Calculations on ordered Cd0.5Zn0.5SiO3 [R3] (+1.5% (0001) biaxial strain) with GLLB-SC (remark: doubtful) yield a hole mass (harmonic mean over directions) of 2.358 m_e.

Calculations on ordered Hf0.5Zr0.25Ti0.25O2 [P1] with DFT (PBEsol) (remark: doubtful) yield a hole mass (harmonic mean over directions) of 2.715 m_e.

With revPBE+D3(BJ), we obtain for Ca4NSbBr2 [I-4m2] a hole mass (harmonic mean over directions) of 0.924 m_e.

With PBE+D3(BJ), we obtain for ordered AlSe0.625S0.375 [Pm] (+2.4% (001) biaxial strain) a hole mass (harmonic mean over directions) of 0.465 m_e, an energy relative to the unstrained cell of 9.578 meV/atom and a mean in-plane stress, positive in tension of 2.625 GPa.

With DFT (PBEsol), we obtain for WO3 [P4/nmm] (-1% biaxial strain in the (100) plane) (remark: doubtful) a hole mass (harmonic mean over directions) of 1.651 m_e.

With DFT (PBEsol), we obtain for a 2D form of ordered GeS0.5Se0.5 (biaxial strain ε∥ = -2%) a hole mass (harmonic mean over directions) of 0.115 m_e, an energy relative to the unstrained cell of 7.807 meV/atom and a mean in-plane stress, positive in tension of -1.621 N/m.

With LAK, we obtain for Al4TeSeS2 [P3m1] (at 1.5 GPa) a hole mass (harmonic mean over directions) of 0.306 m_e.

With DFT (PBEsol), we obtain for ordered AgTa0.5Nb0.5O3 [Amm2] (remark: doubtful) a hole mass (harmonic mean over directions) of 1.228 m_e.

Calculations on silica (SiO2) [C2/c] (biaxially strained by +1.6% in the (010) plane, cell otherwise fixed) with DFT (PBE) (remark: doubtful) yield a hole mass (harmonic mean over directions) of 2.458 m_e.

With DFT-LDA, we obtain for rhombohedral iron(III) fluoride [R-3c] (remark: doubtful) a hole mass (harmonic mean over directions) of 1.495 m_e.

Calculations on Sc2SSe2 [P-6m2] with rSCAN yield a hole mass (harmonic mean over directions) of 0.253 m_e.

Calculations on cubic SrTiO3 [Pm-3m] (at 10 GPa) with rev-vdW-DF2 (remark: doubtful) yield a hole mass (harmonic mean over directions) of 1.091 m_e.

Calculations on lanthanum lutetium oxide (LaLuO3) [R-3c] with DFT (r2SCAN) yield a hole mass (harmonic mean over directions) of 0.971 m_e.

With GFN1-xTB (tight binding), we obtain for ordered Sn0.2Si0.8C [P3m1] a hole mass (harmonic mean over directions) of 1.204 m_e, a shear modulus (Hill average) of 121.9 GPa, a Young's modulus (Hill average) of 303.7 GPa, an elastic constant C11 of 400.4 GPa and an elastic constant C12 of 125.6 GPa.

With DFT (PBEsol), we obtain for ordered Mg0.5Cd0.5S0.5Se0.5 [R3m] a hole mass (harmonic mean over directions) of 0.392 m_e.

Calculations on ordered Hf0.5Ti0.5O2 [Cm] (+2% (010) biaxial strain) with DFT (PBE) (remark: doubtful) yield a hole mass (harmonic mean over directions) of 4.219 m_e.

Calculations on SnPbCl6 [R3] with PBEsol+D3(BJ) (remark: doubtful) yield a hole mass (harmonic mean over directions) of 2.257 m_e.

Calculations on LaSi2NbO8 [I-4m2] (+1.6% biaxial strain in the (100) plane) with DFT (PBE) yield a hole mass (harmonic mean over directions) of 1.161 m_e.

Calculations on cubic barium titanate [Pm-3m] (+2.4% (001) biaxial strain) with DFT (r2SCAN) (remark: doubtful) yield a hole mass (harmonic mean over directions) of 1.226 m_e.

With DFT (PBE), we obtain for 4H-SiC [P63mc] (+3% uniaxial strain along [0001]) a hole mass (harmonic mean over directions) of 0.677 m_e, an energy relative to the unstrained cell of 14.74 meV/atom and a uniaxial stress, positive in tension of 14.71 GPa. Experimentally, unstrained SiC (4H, P63mc) has a hole mass of 1 m_e (density-of-states).

Calculations on MgCd2SeTe2 [P3m1] with GLLB-SC yield a hole mass (harmonic mean over directions) of 0.290 m_e.

With DFT (PBEsol), we obtain for GaAlP2 [R3m] a hole mass (harmonic mean over directions) of 0.261 m_e.

Calculations on ordered Sc0.5Al0.5NO4 [C2] with revPBE (remark: doubtful) yield a hole mass (harmonic mean over directions) of 6.436 m_e.

Calculations on ScInS2Se [P2/m] with r2SCAN+rVV10 (remark: doubtful: the gap is so narrow that the bands may be inverted) yield a hole mass (harmonic mean over directions) of 0.426 m_e.

With DFT (PBEsol), we obtain for ordered Ge1.5Si1.5N4 [C2] (uniaxially strained by -1% along [001]) (remark: doubtful) a hole mass (harmonic mean over directions) of 1.341 m_e.

With GLLB-SC, we obtain for ordered Sn0.5Ge2.5N4 [F-43m] a hole mass (harmonic mean over directions) of 0.966 m_e.

Calculations on Y2LuLaO6 [Pm] (uniaxially strained by -1% along [010]) with DFT (PBEsol) (remark: doubtful) yield a hole mass (harmonic mean over directions) of 1.079 m_e.

Calculations on Al3B5N8 [Amm2] (under 6 GPa) with r2SCAN+rVV10 yield a hole mass (harmonic mean over directions) of 1.025 m_e.

Calculations on ordered Al0.75Sc0.125In0.125N [R-3m] with DFT (PBE) yield a hole mass (harmonic mean over directions) of 0.701 m_e.

Calculations on ordered In0.4Ga0.6N [C2] (uniaxially strained by -3% along [010]) with rSCAN yield a hole mass (harmonic mean over directions) of 0.263 m_e.

With DFT (PBE), we obtain for PtTi2Ba4O10 [Cmce] (uniaxially strained by +1% along [010]) (remark: doubtful) a hole mass (harmonic mean over directions) of 2.365 m_e.

With DFT (PBE), we obtain for gallium phosphide (GaP) a hole mass (harmonic mean over directions) of 0.213 m_e. As measured, it has a hole mass of 0.6 m_e (cubic).